Computed values

reaction cyclo[CH(Si)CHCHCHCH]* → (Cp)* + Si* on Si-terminated TiSi(210) (axes b < c < a) / harmonic transition-state theory on optB88-vdW//rev-vdW-DF2 (remark: the same calculation in rev-vdW-DF2 missed its lab check on barriers; the saddle has no imaginary mode on a rigid slab; the saddle is mainly another motion than the bond's breaking) / 200 °C forward rate constant, log10(k/s⁻¹): 7.8 / 300 °C forward rate constant, log10(k/s⁻¹): 8.7 / 400 °C forward rate constant, log10(k/s⁻¹): 9.4 / log10 of the site-normalized backward rate constant in s⁻¹ at unit coverages, 300 °C: 3.0
gas-phase reaction [Ba(NEtMe)2]2 → 2 Ba(NEtMe)2 / a collision-limit estimate on ωB97M(2)//PBE0-D3(BJ) (remark: not checked against measurements) / upper bound on log10(k∞/s⁻¹) at 200 °C: -3.5 / upper bound on log10(k∞/s⁻¹) at 300 °C: 0.6 / upper bound on log10(k∞/s⁻¹) at 400 °C: 3.6
3C-silicon carbide [F-43m, #216], Be-on-Si substitution, -2 charge state, 1 × 10²⁰ defects per cm³, excluding phonon scattering by free carriers / r2SCAN + T-matrix and Boltzmann transport (remark: this method missed its lab check on dopants that give free carriers; the defect's scattering is probably a little low; the change in the bonds probably reaches beyond the atoms calculated) / lattice thermal conductivity reduction at 300 K: 22 % / additional thermal resistivity at 300 K: 0.56 m K/kW
asymmetric (-7 -4 5)/(1 -2 1) interface between θ-CuAl2 grains misoriented by 90° / PBEsol + Landauer transport (remark: the same calculation in r2SCAN missed its lab check on pure metals' clean boundaries) / Sharvin-corrected specific resistance: 0.781 fΩ m² / average reflection probability R for electrons incident from the (-7 -4 5) grain: 44.1 % / average reflection probability R for electrons incident from the (1 -2 1) grain: 43.1 % / Landauer G/A: 0.5582 ×10¹⁵ S/m²
beta-Ga2O3 [C2/m], interstitial N, net spin 1 μB at charge +2 and 2 μB at charge +1, in a metastable form at charge +2 / HSE06 (remark: such energies were too low in their lab check) / vertical photoluminescence energy for electron capture at charge +2: 1.08 eV
a parallel bilayer of MoS2 in AbA BcB stacking, sites lettered from the bottom, anions in capitals / LDA (remark: not checked against measurements) / van der Waals gap (distance between facing atomic planes): 2.889 Å / electrostatic potential difference (vacuum above minus vacuum below): -84.1 mV / rigid-layer shear mode frequency: 26.0 1/cm / layer-breathing mode (LBM) frequency for rigid layers: 37.8 1/cm / energy spacing between the highest and second-highest valence bands at K: 93 meV / average electrostatic potential at the top-layer atoms relative to the bottom-layer atoms: -81.6 mV
amorphous InGaZnO4 (a-InGaZnO4), Ga atom (bonded to 4 O; 3.71 Å from the defect) at an O vacancy holding one H (charge +1; as H on metal; the missing O was bonded to 2 In and 1 Ga; nearest metals Ga at 1.8 Å, In at 2.2 Å, In at 3.0 Å, Ga at 3.7 Å and Ga at 3.7 Å) / LAK on r2SCAN geometries (remark: such values missed their lab check; a learned potential made the glass) / ⁷¹Ga quadrupolar coupling constant C_Q: -9.4 MHz
wurtzite AlN [P63mc], C on N's site, charge +2, spin 1/2, about Cs symmetry, nucleus: Al with 4 N at 1.88 to 1.91 Å, 4.96 Å from the atom with the most spin, mean of 2 alike / r2SCAN on HSE06 geometries (remark: this charge is never the stable one; the ground state is unsure; the isotropic part lacks core polarization) / a_iso(²⁷Al): 7.43 MHz / ²⁷Al anisotropic hyperfine constant b (A∥ = a + 2b): 1.31 MHz
reaction MoH2Cp2* → MoH2(Cp)* + (Cp)* on Mo(110) precovered with 1.1 (Cp) per nm², supercell area of 1.75 nm² / harmonic transition-state theory on rev-vdW-DF2 (remark: this method missed its lab check on clean surfaces' barriers; the barrier may be far too high, as the path may not begin at the reactant's lowest pose; may be too fast, as any rise to the separated fragments isn't counted) / log10(reaction probability per collision from the gas) at 300 °C, site blocking by the layer ignored: 0.0
amorphous Al2O3 with 7.2 OH per nm², reaction [C2H5O]* + Mo(NtBu)2(NMe2)2 → NMe2* + [C2H5O]Mo(NtBu)2(NMe2) (Mo(NtBu)2(NMe2)2 = bis(tert-butylimido)bis(dimethylamido)molybdenum) at a full inhibitor layer of ethanol (bound by EtOH + OH* → C2H5O* + H2O; 5.4 per nm²), 1.11 nm² cell, gas at 10 Pa / transition-state theory on r2SCAN+rVV10 (remark: not checked against measurements; from a constrained structure, not a true saddle; in the adsorbed product the ligand only bridges to the surface; one patch of a glass that a learned potential made; the constraint may raise the top; the products lie above the transition state; the slab has a lower form; with estimated vibrations) / base-10 logarithm of the reverse rate coefficient in s⁻¹ at 250 °C: 9.0
Al_ad on Lu-terminated C15-Al2Lu(100), bulk-terminated, minimum-surface-energy termination / GGA-PBEsol (remark: the same calculation in r2SCAN missed its lab check on pure metals' adatoms; this ideal face wouldn't be stable in equilibrium) / Em (slower of two perpendicular surface axes): 1.00 eV / activation energy of diffusion, formation plus migration (along the slower of two perpendicular surface axes, stoichiometric crystal at 300 °C): 1.20 eV / barrier height for defect migration along the faster of two perpendicular surface axes: 0.90 eV / activation energy of diffusion, formation plus migration (along the faster of two perpendicular surface axes, stoichiometric crystal at 300 °C): 1.09 eV
the reaction IrF6* + AlH3* → IrF5* + AlH3F* on Ir(111) / r2SCAN+rVV10//rev-vdW-DF2 (remark: this method puts whole depositions too far uphill; a bond is so stretched that an adsorbate may be little more than its pieces) / surface reaction energy ΔE, each adsorbate in its own cell: -3.39 eV
the gas-phase reaction BH(NMe2)2 → B(NMe2)2 + H / ωB97M(2)//PBE0-D3(BJ) (remark: not checked against measurements) / bond dissociation energy at 298 K (as an enthalpy): 444.8 kJ/mol
Er-doped tetragonal (P42/nmc) Hf0.5Zr0.5O2 with Er on 6.25% of cation sites and compensating vacancies on 1.56% of O sites, Hf15Zr15Er2O63 SQS supercell, one configuration, matched to the polar phase's (111) plane at -2% biaxial strain, own lowest-energy orientation / r2SCAN+rVV10 (remark: this method missed its lab check; the tetragonal cell is distorted, and is tetragonal only on average) / mean strain-clamped static permittivity, electronic plus ionic: 33.3 / out-of-plane static dielectric constant (constant strain, fourfold axis ~55° from the surface normal): 37.8 / smallest principal component of the clamped static dielectric tensor: 19.7 / intermediate principal low-frequency dielectric constant at constant strain, ionic plus electronic: 34.8 / highest principal component of the static clamped-strain permittivity: 45.4
isolated neutral Rh–Os atom pair, state: lowest found, energy reference: free atoms / scalar-relativistic LDA (remark: not checked against measurements; lacks spin-orbit coupling, which matters here) / interaction potential at an internuclear distance of 1.1 Å: 139.2 eV / interaction potential at an internuclear distance of 1.2 Å: 81.57 eV / interaction potential at an internuclear distance of 1.3 Å: 46.29 eV / interaction potential at an internuclear distance of 1.4 Å: 24.78 eV / interaction potential at an internuclear distance of 1.5 Å: 11.79 eV / interaction potential at an internuclear distance of 1.6 Å: 4.094 eV
Ca-doped polar orthorhombic Hf0.5Zr0.5O2 (Pca2₁) with Ca on 3.12% of cation sites and charge-compensating vacancies on 1.56% of O sites, (001)-oriented film at -1% epitaxial strain, biaxial, one Zr16Hf15CaO63 special quasirandom structure, uniform switching in which polar layers become spacers and vice versa / r2SCAN+rVV10 (remark: this method missed its lab check; real films switch at far lower fields) / forward intrinsic coercive field (maximum-slope estimate from the switching path): 10.6 MV/cm / intrinsic coercive field for backward switching, from the steepest slope of the energy path: 9.9 MV/cm
elementary step *Cu(CH3C(O)CHC(CH2)O)(acac) → *Cu(acac) + *CH3C(O)CHC(CH2)O over Cu(111), acac: acetylacetonate / r2SCAN+rVV10//rev-vdW-DF2 (remark: this method puts whole depositions too far uphill) / surface reaction energy ΔE, each adsorbate in its own cell: 0.26 eV
the gas-phase dissociative ionization e⁻ + HfCl2(OMe)2 → HfCl(OMe)2⁺ + Cl + 2 e⁻ / ωB97M-V//ωB97X-D3(BJ) (remark: not checked against measurements) / thermodynamic threshold energy at 0 K: 11.86 eV
InN (indium nitride) [P63mc, #186], Ti_In at the (10-10) IDB* inversion domain boundary, in the q = +1 charge state / r²SCAN / net atomic charge of Ti from Bader analysis, site nearest the fault plane: 2.04 e / shortest interatomic distance from Ti at the site adjacent to the fault plane (closest site): 1.948 Å / Bader charge of Ti far from the fault: 2.05 e / distance between Ti and its closest neighboring atom, far from the fault: 1.954 Å
free-standing (100) slab of tetragonal (P42/nmc) ZrO2 with 8 cation layers, hkl for a 3.6 × 3.6 × 5.2 Å cell, ε_biax = +3%, bare / r2SCAN+rVV10 (remark: not checked against measurements; the film left that phase as it relaxed, and what it became depends on the search) / mean cation Bader charge QB in cation layer 1 from the surface, averaged over the upper and lower faces: 2.61 e / mean cation Bader charge QB in cation layer 2 from the surface, averaged over the upper and lower faces: 2.64 e / mean cation Bader charge QB in cation layer 3 from the surface, averaged over the upper and lower faces: 2.66 e / mean cation Bader charge QB in cation layer 4 from the surface, averaged over the upper and lower faces: 2.66 e
HfZrO4 [P21], As on O's site, an ordered alloy, on the 2a site with 2 Zr + 1 Hf + 1 O neighbours at a mean 2.21 Å / HSE06 (remark: a charge may not be stable; the host's gap may be too narrow; not checked against measurements) / (+/0) charge transition level above the VBM: 3.30 eV / (+/0) charge transition level below the CBM: 2.45 eV / (0/-) charge transition level above the VBM: 3.32 eV / (0/-) charge transition level below the CBM: 2.43 eV
Mo(C4H6)⁻ formation through loss of neutral CO in DEA to gaseous Mo(C4H6)(CO), ligand: butadiene / ωB97M-V//ωB97X-D3(BJ) (remark: not checked against measurements; a ground state's spin is unsure) / thermodynamic threshold energy at 0 K: 1.35 eV
monolayer of PtSe2 stacked on an identically oriented HfS2 monolayer in the AbC BcA arrangement, stacking sequence read from the bottom up, capital letters denote anions, lattice-matched by strain / optB86b-vdW (remark: not checked against measurements) / electrostatic potential difference (vacuum above minus vacuum below): 33.9 mV / rigid-layer shear mode frequency: 12.1 1/cm / layer-breathing mode (LBM) frequency for rigid layers: 27.6 1/cm
BN (boron nitride) [F-43m, #216], N antisite on the B site, charge 0, atom: N with 3 B at 1.46 Å, 2.3 Å from the defect / HSE06 ΔSCF on r2SCAN geometries (remark: such values missed their lab check) / N 1s binding energy shift with respect to the pristine bulk: -2.76 eV
Co [P63/mmc], in compression along [0001], other stresses relaxed / RPBE / compressive true stress σ_true at 12% compressive strain: 43.2 GPa / compressive true stress σ_true at 14% compressive strain: 45.2 GPa / compressive true stress σ_true at 16% compressive strain: 44.6 GPa / compressive true stress σ_true at 18% compressive strain: 38.4 GPa
the aqueous cleavage of the B-O bond of B(OH)2-OSi(OH)3 (a cluster model of borosilicate glass) by H2SO4, 3 further explicit waters, etchant at 1 mol/L, its parts already together, associative path / PBE0-D3(BJ)/SMD//B3LYP-D4 (remark: this method missed its lab check) / relative free energy of the product complex (PC) at 25 °C, with the sum of the isolated reactants set to zero: 33.4 kJ/mol
additional H atom in a-Ta4N5, in one cell, at the highest saddle of the easiest endless path, with nearby atoms N 1.35, Ta 1.91, Ta 2.03 Å away / r²SCAN (remark: a learned potential made the glass) / imaginary vibrational frequency of H in the fixed host (lowest of three modes): 1186 cm⁻¹ / middle of the three H normal-mode frequencies in a rigid host: 1040 1/cm / highest of the three H vibrational frequencies with host atoms fixed: 1603 1/cm
reaction of [PtCl2(OH)2(H2O)2] with H⁺ and Cl⁻ in water to give [PtCl3(OH)(H2O)2] and H2O / PBE0-D3(BJ)/SMD//B3LYP-D4 with 12 explicit outer waters (remark: not checked against measurements, and ωB97M-V/SMD's mean absolute error on binding constants is 1.8 log units) / log Keq at 25 °C: 4.4
isolated neutral Ni–W atom pair, energies in the center-of-mass system, collision at zero impact parameter, lowest state found / scalar-relativistic LDA (remark: not checked against measurements) / distance of closest approach r0 at E = 300 eV: 0.848 Å / distance of closest approach r0 at E = 1000 eV: 0.644 Å / distance of closest approach r0 at E = 3000 eV: 0.4707 Å
rock salt GaN with Si on 12.5% of the cation sites and compensating vacancies on 4.17% of the cation sites, stress-free, one quasi-random Ga40Si6N48 cell / HSE06 on r2SCAN+rVV10 geometries (remark: the same calculation in r2SCAN+rVV10 missed its lab check) / total energy relative to the wurtzite structure: 838.8 meV per formula unit
amorphous InZnO_x (In/Zn = 2/1), In atom (neighbours O at 2.09, 2.13 and 2.15 Å; H at 2.02 Å; nearest metal Zn at 2.96 Å; 1.73 Å from the defect) with the most spin in its sphere at an O vacancy holding one H (charge 0; as H on metal; the missing O was bonded to 3 In; nearest metals In at 1.7 Å, Zn at 2.4 Å, In at 2.5 Å, Zn at 2.5 Å and Zn at 3.2 Å) / HSE06 on r2SCAN geometries (remark: a learned potential made the glass; the structure isn't a minimum in HSE06; it may ionize in a larger cell; this form is never the stable one in HSE06) / local s spin magnetization inside the PAW sphere: 0.124 electrons / p-projected spin density integrated over the atomic PAW sphere: 0.102 electrons / net spin of d character in the atom's projector augmented-wave sphere: 0.006 electrons
TiN (titanium nitride) [Fm-3m, #225], vacancy-mediated migration of W, substitutional on the Ti site, paired with V_Ti / RPBE on r2SCAN geometries (remark: not checked against measurements; activation energies built on it missed their lab check) / Em (3D): 4.09 eV / highest saddle-point energy for solute jumps, relative to the most stable solute–vacancy pair: 4.09 eV